First-principles data

Task: estimate the one-shot HSE06 on r2SCAN+rVV10 orbitals and geometries result for a free-standing (101) film of 5 cation layers cut from tetragonal (P42/nmc) ZrO2 (indexed on a 3.6 × 3.6 × 5.2 Å cell, bare) (remark: not checked against measurements; the k-mesh can miss a band edge).
Answer: mean ionization potential (IP) of the top and bottom surfaces 7.89 eV, depth of the conduction band minimum below the vacuum level, averaged over both faces 2.44 eV and computed bandgap energy (counting any surface states) 5.5 eV

Task: estimate the ωB97M-V//ωB97X-D3(BJ) result for gaseous CoFCl (name: chlorofluorocobalt).
Answer: Co 3d character of the vertically ionized orbital 78 %, Cl 3p character of the vertically ionized orbital 18 %, F 2p character of the vertically ionized orbital 4 % and RMS radius of the orbital vacated by vertical ionization 1.2 Å

Q: What does PBEsol ΔSCF on r2SCAN+rVV10 geometries give for a surface Rh atom (bonded to 9 Rh, and to Mo of the adsorbate; 0.1 Å above the adsorbate-free surface's top heavy atom) beside the adsorbed product of the step MoO2Cl2 → MoO2Cl* + Cl* on bare Rh(111) (coverage 1.01 per nm²) (remark: its lab check passed, but had no case like this; the product may have lower forms)?
A: The EB(Rh 3d5/2) (EF = 0, calibrated to one experimental line) is 307.09 eV and the Rh 3d5/2 binding energy shift relative to the substrate peak is -0.13 eV.

Task: estimate the DFT (r2SCAN) result for the intrinsic stacking fault on (111) in a random fcc Al0.833Mg0.167 alloy (without segregation) (remark: this method missed its lab check).
Answer: fault energy per unit area 115 mJ/m²

Q: What does PBE0-D3(BJ)//ωB97X-D3(BJ) give for gaseous FeBr2(CO) (name: dibromo(carbonyl)iron) (remark: not checked against measurements)?
A: The IE_v is 9.30 eV, the adiabatic ionization energy is 9.14 eV, the adiabatic electron affinity is 2.61 eV and the anion vertical detachment energy is 3.14 eV.

Task: estimate the HSE06 (relaxed in HSE06) result for interstitial O in a non-crystalline In-Ga-Zn mixed oxide (In:Ga:Zn = 3:1:1 by moles of metal) (at a site where it rests at charge 0 as a peroxide ion, with O bonded to Ga at 1.95 Å, Zn at 2.14 Å, In at 2.30 Å, and O bonded to Zn at 2.09 Å, In at 2.26 Å, In at 2.43 Å, Fermi level at the conduction band minimum, against ½O2) (remark: a learned potential made the glass; not checked against measurements, and a related check on crystals missed; one site in one model).
Answer: E^f (q = 0) 1.00 eV

Task: estimate the r2SCAN+rVV10 result for H2 adsorbed on Cu2O(100) with 5.6 bridging OH per nm² (a model of copper's native oxide), carrying the product of O-H* + Ru(PhEt)(Et-chd) → O-Ru(PhEt)(Et-chd·H)* (1.43 nm² periodic slab model).
Answer: change in surface dipole moment per simulation cell upon adsorption (positive when its positive end faces outward) 0.00 e Å, zero-point energy correction to the adsorption energy 0.04 eV and adsorption entropy ΔS_ads at 250 °C and 1 bar, harmonic approximation -65 J/(mol K)

Task: estimate the PBEsol on HSE06 geometries result for a defect pair of a substitutional Mg impurity at the Si site and a substitutional N impurity at the O site (Mg(Si)–N(O)) in α-quartz silicon dioxide [P3_221] (charge +1, spin 1, about C1 symmetry, nucleus: Si with 4 O at 1.59 to 1.83 Å, 2.92 Å from the atom with the most spin).
Answer: net spin within the atom's Voronoi cell 0.027 electrons

Q: What does optB88-vdW//rev-vdW-DF2 give for the elementary step CH2NCH2* → CH2NCH* + H* at the Al/Co-terminated (110) surface of CoAl (remark: the same calculation in rev-vdW-DF2 missed its lab check)?
A: The energy barrier for the surface reaction from the adsorbed initial state is 0.64 eV.

Q: What does PBE0-D3(BJ)/SMD//B3LYP-D4 give for Si–O bond cleavage in Si(OSiH3)F2-OSiH3 (SiO2 cluster model) by acetic acid in aqueous solution (extra explicit waters: 3, etchant: 1 M, mechanism: associative) (remark: this method missed its lab check)?
A: The ΔG(separated reactants → reactant complex) at 25 °C is 32.9 kJ/mol, the ΔG(INT) vs. separated reactants (adduct, 25 °C) is 51.6 kJ/mol, the Gibbs free energy of TS2 (Si–O bond cleavage with 2 H transfers) relative to the separated reactants at 25 °C is 84.3 kJ/mol and the Gibbs free energy change from the separated reactants to the product complex at 25 °C is 61.7 kJ/mol.

Task: estimate the DFT (PBEsol) result for Ni3Sn-type Ni3Zr (relaxed using the r2SCAN functional).
Answer: ballistic conductance per unit area across the (0001) plane 0.376 ×10¹⁵ S/m², ballistic conductance per unit area across the (10-10) plane 0.192 ×10¹⁵ S/m², ballistic conductance per unit area across the (11-20) plane 0.193 ×10¹⁵ S/m² and ballistic conductance per unit area across the (10-11) plane 0.298 ×10¹⁵ S/m²

Q: What does ωB97M-V//ωB97X-D3(BJ) give for the dissociation of an isolated MnOF2 molecule into MnOF and F⁻ upon capture of a free electron (remark: not checked against measurements; the double hybrid and the other functionals disagree; spin-contaminated)?
A: The reaction threshold energy from thermochemistry at 0 K is 0.66 eV.